Ir(C₂H₄)₂(acac) on Ir(211) with 2.2 B atoms nm⁻² preadsorbed (1.82 nm² cell, acac: acetylacetonate) was studied in rev-vdW-DF2 (remark: it may split as it lands), where its minimum adsorbate–surface Ir–B distance equals 2.20 Å, its shortest bond between an Ir atom of the adsorbate and an Ir atom of the surface equals 2.73 Å, its minimum adsorbate–surface C–Ir distance equals 2.17 Å, its minimum adsorbate–surface H–Ir distance equals 1.83 Å, its minimum adsorbate–surface O–Ir distance equals 2.12 Å and its length of the longest Ir-C bond within the adsorbed species equals 2.20 Å.